Formula  Symmetry  System  Method  Remark  Total magnetic moment per cell [Bohr magnetons]  Largest local spin magnetic moment μ_spin [Bohr magnetons]
hexagonal Al2SeS  P-6m2, hexagonal  P-on-Se substitution, under -2.25% of biaxial strain in the (0001) plane, 1 in 8  PBE+D3  doubtful: the moment doesn't fit the electron count, so bands are partly filled on this k-mesh  0.778  0.141
monoclinic HfZrGe2O8  C2, monoclinic  neutral F interstitial, 24-atom cell  DFT (LDA)  -  1  0.250
hexagonal Hf2N2S  P63/mmc, hexagonal  F-on-S substitution, 1 in 6  HSEsol  doubtful  0.000  0.000
trigonal HfSnS4  P3m1, trigonal  Cl-on-S substitution (site 3 of 4), 1 in 16  r2SCAN+D3(BJ)  doubtful  0.334  0.062
orthorhombic sodium ferrate (Na2FeO4)  Cmcm, orthorhombic  Mg-on-Na substitution (6-fold site), 25% Mg  DFT (LDA)  -  4.999  1.799
trigonal Mo2S2SeTe  P3m1, trigonal  neutral Te vacancy, 24-atom cell  r2SCAN+D3(BJ)  doubtful  0.125  0.047
trigonal Rb2ZnNiCl6  P-3, trigonal  Ba-on-Rb substitution, 1 in 6  DFT (PBEsol)  -  4.999  1.275
trigonal Ga2AlN3  P3m1, trigonal  neutral Ga vacancy (site 1 of 2), 24-atom cell  DFT (LDA)  doubtful: the moment doesn't fit the electron count, so bands are partly filled on this k-mesh  1.821  0.188
rhombohedral Mg2SSe  R3m, rhombohedral  Sb-on-Mg substitution (next to 3 S and 1 Se), 1 in 14  DFT (r2SCAN)  -  0.998  0.296
wurtzite boron nitride  -  neutral N self-interstitial, 36-atom cell  DFT (PBEsol)  -  1  0.383
spinel ZnGa2O4  Fd-3m  neutral Ga-on-Zn antisite, 28-atom cell  DFT (r2SCAN)  doubtful  0.222  0.046
monoclinic Te2GeO6  P21/c, monoclinic  Cl-on-O substitution (site 2 of 3), 1 in 24  PBE+D3(BJ)  -  1  0.762